crystal	symmetry	system	functional	density of states within about 0.2 eV of the Fermi level [states/eV per atom]	spin polarisation near the Fermi level [%]	largest spin moment on one atom [μB]
monoclinic CrPtS$_4$	No. 10	uniaxial strain ε = +1.5% along [001]	PBE	0.418	31.57	2.939
hexagonal FeBC	No. 186	-	PBE	0.407	-25.82	2.552